formula, system, theory, remark, result
AlN (101̄0) face with all top aluminum sites singly occupied by NH₂ and all top nitrogen sites singly occupied by hydrogen, "Al atom (bonded to 3 C, and to N of the surface) of intact adsorbed AlMe3, coverage 1.08 per nm²", PBEsol ΔSCF on r²SCAN+rVV10 geometries, "its lab check passed, but had no case like this", Al 2p3/2 relative binding energy (substrate line set to zero) -1.05 eV
amorphous Al₂O₃ bearing 7.2 OH groups per square nanometer, "surface Al atom (bonded to 5 O, and to O of the adsorbate; 1.9 Å below the adsorbate-free surface's top heavy atom) beside intact adsorbed SiPh(OMe)3, coverage 0.45 per nm²", r²SCAN ΔSCF on r²SCAN+rVV10 geometries, "its lab check passed, but had no case like this; one small patch, and a learned potential made the glass; the surface is metastable, as it has a lower form", Al 2p3/2 relative binding energy (substrate line set to zero) 0.78 eV; initial-state part of BE(Al 2p3/2) − BE(substrate Al 2p3/2) 0.67 eV; ΔBE_final(Al 2p3/2) vs. substrate peak 0.11 eV
bare Al(111) slab, "Al atom (in C2H6Al; bonded to 2 C, and to Al of the surface) of the adsorbed product of the step AlMe3 → AlMe2* + Me*, coverage 0.91 per nm²", r²SCAN ΔSCF on r²SCAN+rVV10 geometries, not checked against measurements; the product may have lower forms, "core-level Al 2p3/2 binding-energy shift (relative to Al bonded to 3 C in gaseous AlMe3, after adding the adsorbate-free surface's work function) -2.76 eV; initial-state part of the Al 2p3/2 shift (relative to Al bonded to 3 C in gaseous AlMe3, after adding the adsorbate-free surface's work function) 0.68 eV; final-state (screening) part of the Al 2p3/2 shift (relative to Al bonded to 3 C in gaseous AlMe3, after adding the adsorbate-free surface's work function) -3.44 eV"
bare m-HfO₂(1̄11) surface, "Al atom (bonded to 3 C, and to O of the surface) of intact adsorbed AlMe3, coverage 0.76 per nm²", HSE06 ΔSCF on r²SCAN+rVV10 geometries, not checked against measurements, ΔBE(Al 2p3/2) vs. Al bonded to 3 C in AlMe3(g) -1.86 eV
"Cl/Si(111) (1 ML, one Cl on each top Si)", "Al atom (in C4H10AlO; bonded to O and C, and to Cl of the surface) of reacted AlMe2(OiPr) (split into C4H10AlClO (with Cl from the slab, with no bond to the surface) and CH3 (on Si)), coverage 0.87 per nm²", PBEsol ΔSCF on r²SCAN+rVV10 geometries, not checked against measurements; other products may be lower, ΔE_b(Al 2p3/2) relative to the Al site with bonds to O and 2 C in an isolated Me2Al(OiPr) molecule 0.14 eV